{"formula": "am-SiO₂ with a surface OH concentration of 4.1 per nm²", "case": "surface O atom (bonded to H and Si, and to Al of the adsorbate; donating an H bond to O; 0.1 Å below the adsorbate-free surface's top heavy atom) beside intact adsorbed AlHMe2, at a coverage of 0.69/nm²", "xc": "HSE06 ΔSCF on r2SCAN+rVV10 geometries", "remark": "its lab check passed, but had no case like this; one small patch, and a learned potential made the glass; the surface is metastable, as it has a lower form; at best metastable, as a reacted form is lower", "O 1s core-electron binding energy (CEBE) from the adsorbate-free substrate's vacuum level on a scale anchored to one measured line [eV]": 538.88, "O 1s core-level shift with respect to the substrate line [eV]": 0.71}